Computed values

Q: What does GGA-PBEsol give for Na2HF [P4/mmm]?
A: The unit cell dimension a is 3.323 Å, the unit-cell parameter c is 4.686 Å, the mass per unit volume is 2.118 g cm⁻³, the average distance from each atom to its closest neighbor is 2.343 Å and the separation of the closest pair of atoms is 2.343 Å.